Calculated properties

Compound; Theory; Remark; Nearest Cu neighbor distance in the transition-state geometry of the most favorable hop [Å]; Saddle-point height over the outermost atom of the clean surface, lowest-energy hopping path [Å]; net Bader charge at the saddle point of the lowest-energy hopping path [e]; Magnitude of the adatom's Hirshfeld spin moment at the transition state of the lowest-barrier hop [μ_B]
one Cu adatom on Cu(100) with substitutional Zr at x = 0.25 in the first atomic layer; r2SCAN+rVV10; the added element's arrangement is assumed; 2.24; 1.48; -0.32; 0.00